Within HSE06 hybrid DFT, CsRbSb₂S₄ (C2) is found to have a ΔH_f of -0.8 eV atom⁻¹.

Within HSE06 hybrid DFT, the (010) surface of Ni3Cu2Ga (Cmmm) (10.9 Å film) (remark: doubtful: it includes the strain energy of another functional's geometry) is found to have a surface energy of 1.8 J/m^2.

Within DFT (PBEsol), substitutional Se on the O site (Se_O) (site 2 of 3) in SrTa₄O₁₁ (P6₃22) (1 out of 22) is found to have a substitutional energy of 5.1 eV.

antimony phosphide (R3m) was studied in r2SCAN+D3(BJ), where its a-axis lattice constant equals 3.921 Å and its c-axis length equals 10.38 Å.

hexagonal triuranium octoxide (101̄0) (d_slab = 17.6 Å) was studied in DFT (PBEsol), where its surface energy equals 0.8 J/m^2.

CrNiP (010) (Pnma) (d_slab = 5.2 Å) was studied in HSE06 hybrid DFT (remark: not the ground state; doubtful), where its electron work function equals 4.7 eV.

Substitutional Bi on the Sn site (Bi_Sn) (site 5 of 5) in Sn₅Ge₃Si₄ (Pm) (1 out of 10) was studied in r2SCAN meta-GGA, where its a-axis lattice constant equals 7.361 Å, its unit-cell edge length b equals 4.234 Å, its c-axis length equals 10.33 Å, its mean dopant–neighbour distance over the 4 closest atoms equals 2.803 Å and its atomic volume change ΔΩ/Ω_0 equals 1.313 %.

Within r2SCAN meta-GGA, a neutral Mg-on-Pt antisite defect (Mg_Pt) (next to 4 Mg and 5 Sc) in MgSc₃Pt₂ (Pmc2₁) (cell size N_atoms = 24) is found to have an average outward displacement of the defect's nearest neighbors of 0.129 Å and a max. displacement of host atoms of 0.331 Å.